DFT results

1. 4H-SiC, carbon-site palladium (Pd_C), 4H, hexagonal carbon site, neutral charge state: HSE06 hybrid DFT (remark: from a small supercell, whose images affect the defect strongly) nearest-neighbor Pd–Si distance (4 Si atoms) 2.25 Å, spring constant along the Pd–Si axis for each of the 4 nearest Si atoms 11.1 eV/Å²